{"formula": "clean Ir(111)", "case": "N atom (bonded to 2 C and Al) of intact adsorbed Al(NMe2)3, coverage 0.98 per nm²", "xc": "PBEsol ΔSCF on r2SCAN+rVV10 geometries", "remark": "its lab check passed, but had no case like this", "N 1s core-level binding energy relative to E_F (calibrated against one experimental peak) [eV]": 397.22}
{"formula": "bare (0001)-oriented β-Si₃N₄ surface", "case": "surface N atom (bonded to 2 Si, and to C of the adsorbate; 0.2 Å below the adsorbate-free surface's top heavy atom) beside reacted HCOOH (split into OH (on Si) and CHO (on N and Si)), coverage 0.67 per nm²", "xc": "HSE06 ΔSCF on r2SCAN+rVV10 geometries", "remark": "its lab check passed, but had no case like this; the surface is metastable, as it has a lower form; other products may be lower; less sure, as electrons probably drifted into a level that the hole pulls down", "N 1s core ionization energy (relative to the vacuum level of the surface with no adsorbate, calibrated using one experimental peak) [eV]": 405.16, "XPS chemical shift of N 1s from the substrate component [eV]": 2.50}
{"formula": "bare MgO(100) surface", "case": "N atom (bonded to 2 C and Si, and to Mg of the surface; one of 2 alike) of intact adsorbed SiMe2(NMe2)2, coverage 0.71 per nm²", "xc": "PBEsol ΔSCF on r2SCAN+rVV10 geometries", "remark": "its lab check passed, but had no case like this", "N 1s core ionization energy (relative to the vacuum level of the surface with no adsorbate, calibrated using one experimental peak) [eV]": 404.07}
{"formula": "clean W(110)", "case": "N atom (bonded to 2 C and Hf, and to W of the surface; one of 3 alike) of intact adsorbed Hf(NEtMe)4, coverage 0.67 per nm²", "xc": "PBEsol ΔSCF on r2SCAN+rVV10 geometries", "remark": "its lab check passed, but had no case like this", "N 1s core-level binding energy relative to E_F (calibrated against one experimental peak) [eV]": 398.80}
{"formula": "bare AlN(101̄0) surface", "case": "surface N atom (bonded to 3 Al, and to Hf of the adsorbate; 0.2 Å above the adsorbate-free surface's top heavy atom; one of 2 alike) beside reacted HfCp(NMe2)3 (split into C9H17HfN2 (on Al and N) and C2H6N (on Al)), coverage 0.59 per nm²", "xc": "HSE06 ΔSCF on r2SCAN+rVV10 geometries", "remark": "its lab check passed, but had no case like this; other products may be lower", "N 1s core ionization energy (relative to the vacuum level of the surface with no adsorbate, calibrated using one experimental peak) [eV]": 401.10, "XPS chemical shift of N 1s from the substrate component [eV]": -0.02}
{"formula": "bare TiN(100) surface", "case": "N atom (in C4H12NSi; bonded to H, C and Si, and to Ti of the surface) of the adsorbed product of the step SiH2(NHtBu)2 → SiH2(NHtBu)* + NHtBu*, coverage 0.86 per nm²", "xc": "r2SCAN ΔSCF on r2SCAN+rVV10 geometries", "remark": "its lab check passed, but had no case like this; the program warned about the relaxation's electronic state; the product may have lower forms; the hole is probably overscreened in this small cell", "N 1s core-level binding energy relative to E_F (calibrated against one experimental peak) [eV]": 399.82, "XPS chemical shift of N 1s from the substrate component [eV]": 2.60, "relaxation contribution to the N 1s chemical shift with respect to the substrate peak [eV]": 1.44}
{"formula": "bare InP(110) surface", "case": "N atom (in H3N2; bonded to 2 H and N, and to In of the surface) of the adsorbed product of the step N2H4 → NHNH2* + H* (N2H4 dissociates at a bond to H), coverage 0.68 per nm²", "xc": "HSE06 ΔSCF on r2SCAN+rVV10 geometries", "remark": "its lab check passed, but had no case like this; the product may have lower forms", "N 1s core ionization energy (relative to the vacuum level of the surface with no adsorbate, calibrated using one experimental peak) [eV]": 404.88}
{"formula": "clean Ta(110)", "case": "N atom (in C6H18N3Ti; bonded to 2 C and Ti) of the adsorbed product of the step Ti(NMe2)4 → Ti(NMe2)3* + NMe2*, coverage 0.81 per nm²", "xc": "RPBE ΔSCF on r2SCAN+rVV10 geometries", "remark": "its lab check passed, but had no case like this; the product may have lower forms", "N 1s core-level binding energy relative to E_F (calibrated against one experimental peak) [eV]": 398.02}
{"formula": "fluorinated (1̄11) face of monoclinic-phase HfO₂ carrying 18.3 fluorine atoms per square nanometer", "case": "N atom (bonded to 2 C and Ta; N-C 1.45 to 1.46 Å, N-Ta 1.94 Å; one of 2 alike) of intact adsorbed Ta(NMe2)5, coverage 0.76 per nm²", "xc": "HSE06 ΔSCF on r2SCAN+rVV10 geometries", "remark": "its lab check passed, but had no case like this; the surface is metastable, as it has a lower form; a bond of the surface opens", "N 1s core ionization energy (relative to the vacuum level of the surface with no adsorbate, calibrated using one experimental peak) [eV]": 406.60}
{"formula": "clean Pt(111)", "case": "N atom (bonded to 3 Pt of the surface) of adsorbed atomic N, coverage 0.94 per nm²", "xc": "RPBE ΔSCF on r2SCAN+rVV10 geometries", "N 1s core-level binding energy relative to E_F (calibrated against one experimental peak) [eV]": 397.52}
{"formula": "clean Ge(100)-p(2×2) with buckled dimers", "case": "N atom (bonded to 2 C and Zr) of intact adsorbed ZrCp(NMe2)3, coverage 0.78 per nm²", "xc": "PBEsol ΔSCF on r2SCAN+rVV10 geometries", "remark": "its lab check passed, but had no case like this; less sure, as electrons probably drifted into a level that the hole pulls down", "N 1s core ionization energy (relative to the vacuum level of the surface with no adsorbate, calibrated using one experimental peak) [eV]": 404.09}
{"formula": "α-cristobalite SiO₂(101) with a surface NH₂ density of 4.9 nm⁻²", "case": "surface N atom (bonded to 2 H and Si, and to Al of the adsorbate; donating an H bond to N; 0.4 Å below the adsorbate-free surface's top heavy atom) beside the adsorbed product of the step N-H* + AlCl3 → N-AlCl2* + HCl, coverage 0.61 per nm²", "xc": "r2SCAN ΔSCF on r2SCAN+rVV10 geometries", "remark": "its lab check passed, but had no case like this; one of several forms of this termination; the surface is metastable, as it has a lower form; the product may have lower forms", "N 1s core ionization energy (relative to the vacuum level of the surface with no adsorbate, calibrated using one experimental peak) [eV]": 404.48}